ScW2Mn9 intermetallic [C2, no. 5] / r²SCAN / elastic shear modulus: 74.6 GPa / tensile modulus: 176 GPa / Poisson's ratio: 0.18 / calculated density: 8.70 g/cm3 / inverse volume compressibility: 90.4 GPa / Ranganathan–Ostoja-Starzewski anisotropy index: 0.04